Calculated properties

an O vacancy with added NH near the interface of nitrided SiO2 on the polar faces of 4H-SiC, 0.9 Å into the amorphous SiO2 from interface 1, the Si face, (0001), of 4H-SiC against nitrided SiO2
functional: HISS
remark: one site in one model; the passivant doesn't stay bonded at the defect; includes a wider rearrangement of the stack; its rebonding leaves an atom further out short of a bond; the same calculation in HSE06 missed its lab check
+2/0 trap level above the valence band edge of 4H-SiC: 1.20 eV